Computed values

Compound	Space group	System	Functional	Calculated band gap [eV]	experiment
monoclinic IrRhCo8	P21/m, monoclinic	2 + 2 superlattice	r²SCAN	0.00	-
tetragonal NiSnN2	I-42d, tetragonal	-	GGA-PBEsol	0.00	-
monoclinic Ca2Rh2SiGeN2	P21/m, monoclinic	2 + 2 superlattice	HISS	0.00	-
anti-ThCr2Si2-type Gd2BiO2	-	-	optB88-vdW+U	0.00	-
monoclinic MnPtSe2S2	Cm, monoclinic	1 + 1 superlattice	HSE	0.00	-
rhombohedral PdPtZn2O4	R-3m, rhombohedral	2 + 2 superlattice	r²SCAN	0.00	-
trigonal Co4PdPtNi6	P3m1, trigonal	1 + 1 superlattice	GGA-PBEsol	0.00	-
rock-salt CaO	Fm-3m	-	GW (G0W0@r²SCAN)	6.18	band gap = 7.0 eV (NaCl type, approximate value)